Formula	Symmetry	Case	Theory	Remark	Result
individual tantalum adatom on the surface of monolayer 1T-HfS2	-	-	r2SCAN+rVV10	this method missed its lab check on metal adatoms	E_ad, free-atom reference (negative for exothermic adsorption) -5.179 eV
Mg+Nb co-substituted HfO2 with the tetragonal P42/nmc structure (cation-site fractions: 3.12% Mg, 6.25% Nb)	-	stress-free, one quasi-random Hf29Nb2MgO64 cell	HSE06 on r2SCAN+rVV10 geometries	not checked against measurements	calculated energy band gap (counting any defect levels) 4.95 eV
reaction TiCpCl3* + H* → TiCpCl2* + HCl* on Si/Ti-terminated Ti5Si3(0001)	-	-	optB88-vdW//rev-vdW-DF2	this method puts whole depositions too far uphill; the program warned about an electronic state; an adsorbate's ring lies on the surface, and has nearly left its metal	reaction energy relative to isolated adsorbed species, without coadsorbate interactions 1.28 eV
B1 PbS	-	Al interstitial	HSE06 + a hydrogenic model with r2SCAN's band mass	a lower state may be missing; spin-orbit coupling matters here, and is left out; this method missed its lab check	E(+3/+2) - E_VBM 0.80 eV; E_CBM - E(+3/+2) 0.00 eV; E(+2/+1) - E_VBM 0.80 eV; E_CBM - E(+2/+1) 0.00 eV; E(+1/0) - E_VBM 0.80 eV; E_CBM - E(+1/0) 0.00 eV
amorphous InGaZnO4 of low density (5.24 g/cm³)	-	O atom (neighbours Ga at 1.90 Å (which has 4 O), Ga at 1.93 Å (5 O), In at 2.06 Å (4 O); 2.32 Å from the defect) at an O vacancy (charge +2; the missing O was bonded to 1 In, 1 Ga and 1 Zn; nearest metals Ga at 2.1 Å, In at 2.4 Å, Zn at 2.4 Å, Zn at 2.8 Å and In at 3.2 Å), 1 eV broadening, energy scale calibrated to ZnO's measured peak	r2SCAN with half a core hole	such values missed their lab check; a learned potential made the glass	O K-edge onset energy (σ = 0.25 Mb) 531.80 eV; O K-edge XAS centroid (528–548 eV) 538.79 eV; oxygen K-edge absorption peak energy (1st of 2 peaks) 537.7 eV; O K-edge NEXAFS peak energy (2nd peak out of 2) 539.4 eV
amorphous SiO2 with a surface OH density of 4.1 nm⁻²	-	band of the O-H stretch of OH bonded to Hf (the lower in wavenumber of 2 such; one mode per cell) at the reacting site after the step O-H* + O-Hf(OH)3* → (O)2Hf(OH)2* + H2O (earlier: HfCl4 binds at O-H and loses Cl as HCl, then H2O replaces the grafted group's Cl with OH, releasing HCl (three times)), 1.5 nm² cell	rev-vdW-DF2	such values missed their lab check in r2SCAN+rVV10; one small patch, and a learned potential made the glass; the product may have lower forms	harmonic normal-mode frequency 3710 cm-1
Zr(OH)3-OSi(OH)3 cluster (model of a silicate of Zr) at the second transition state of aqueous Zr-O cleavage by HCl	-	3 further explicit waters, etchant at 1 mol/L, its parts already together, a path on which the metal first binds the new group; at this point: 2 H transfers	ωB97M-V/SMD//B3LYP-D4	-	Wiberg bond index (WBI) for the Zr-O bond to the departing group 0.36; IAO partial charge of the central Zr 1.65 e; IAO-derived partial atomic charge on the O being displaced -0.93 e
amorphous Ga2O3	-	O atom (bonded to 3 Ga; 2.38 Å from the defect) at interstitial H (charge -1; as H on metal; nearest metals Ga at 1.6 Å, Ga at 1.8 Å, Ga at 2.8 Å, Ga at 2.9 Å and Ga at 3.0 Å)	HSE06 on r2SCAN geometries	such values missed their lab check; a learned potential made the glass; usually not the lowest form at this charge	¹⁷O quadrupole coupling constant (C_Q) 5.49 MHz
gas-phase reaction CH3CH2N(CH3)CH3 → HN(CH3)2 + C2H4	-	-	ωB97M-V//PBE0-D3(BJ)	this method missed its lab check on main-group barriers	ΔH‡_298 (single step) 267.0 kJ mol⁻¹
amorphous In-Ga-Zn-O (In:Ga:Zn = 3:2:1)	-	O atom (bonded to 4 In at 2.14 to 2.18 Å), defect-free, quenched sample 3	r2SCAN meta-GGA	such values missed their lab check; a learned potential made the glass	¹⁷O quadrupole coupling constant (C_Q) -2.60 MHz; EFG tensor asymmetry 0.70
ZrHfO4	Pc	Ta at the Hf position, polar orthorhombic phase, Hf and Zr in alternate (001) planes, charge 0, spin 1/2, about C1 symmetry, nucleus: Hf with 7 O at 2.03 to 2.27 Å, 3.77 Å from the atom with the most spin	DD-PBE0 on HSE06 geometries	hardly checked against measurements for such a metal; the isotropic part lacks core polarization	isotropic hyperfine coupling constant of ¹⁷⁷Hf 2.18 MHz; ¹⁷⁷Hf anisotropic hyperfine parameter b (A∥ = a + 2b) 0.36 MHz
bare tetragonal SrTiO3(001), SrO-ended	-	ordered monolayer of the alcohol C12H26O (R-OH → RO* + H*, R = dodecyl, H* on a surface anion)	BEEF-vdW on rev-vdW-DF2 geometries	this kind of calculation missed its lab check	grafting density that minimizes the energy per molecule (candidates 3.3 and 4.95) 3.30 molecules/nm²
Si-O bond breaking in silicon oxynitride (modeled by the cluster Si(NH2)2(OH)-OSiH3) by H2O with assistance from NH3 in aqueous solution	-	3 further explicit waters, etchant at 1 mol/L, associative path	LC-ωPBE-D3(BJ)/SMD//B3LYP-D4	this method missed its lab check; the change with temperature is unreliable; probably overstates the barrier, as another protonated group would leave first	log10 k (Eyring, per bond, k in s⁻¹, 80 °C, 1 M etchant) 1.1
WS2	-	W primary knock-on atom (PKA), 2H polytype, bonded to 6 S, 150-atom cell at 0 K, at r2SCAN+rVV10's lattice, kicked along [0.69 0.31 -1 -0.51], 31° from pointing at a bonded neighbour, on a line that passes 1.2 Å from the S atom 2.1 Å ahead, one trajectory after a recoil of 17.2 eV	r2SCAN molecular dynamics	-	distance of the primary knock-on atom (PKA) from its initial position at 96.65 fs 2.39 angstrom; distance of the primary knock-on atom (PKA) from its initial position at 141.95 fs 2.76 angstrom; distance of the primary knock-on atom (PKA) from its initial position at 210.62 fs 3.05 angstrom; distance of the primary knock-on atom (PKA) from its initial position at 312.8 fs 3.25 angstrom; distance of the primary knock-on atom (PKA) from its initial position at 469.61 fs 3.09 angstrom; distance of the primary knock-on atom (PKA) from its initial position at 707.58 fs 3.16 angstrom
3C-SiC	F-43m	C on Si's site next to C on Si's site, 3C polytype, charge +1, Cs symmetry, local vibrational mode: the highest of 5	PBEsol at r2SCAN's lattice	may lie within the host's longitudinal optical band	mode frequency (harmonic) 994 cm-1
Ge	-	O interstitial neighboring a substitutional N atom, at the measured lattice, charge +1, Cs symmetry, local vibrational mode: the highest of 5, an asymmetric Ge-O-Ge stretch	r2SCAN meta-GGA	-	harmonic ¹⁶O → ¹⁸O isotope shift for the defect O atom -43.9 cm-1